First-principles data

lanthanum yttrium oxide (R-3, No. 148) (R-3 ordered phase, 50% dissimilar pairs) was studied in DFT-PBEsol (remark: doubtful: a label or description may not fit the structure that was computed), where its energy relative to the R-3 order with 61% unlike pairs equals 26.79 meV/atom.